First-principles data

crystal  symmetry  case  theory  surface energy [J/m2]
BaZrO3  I4/mcm  (100) surface, 11.9 Å film  PBE  1.05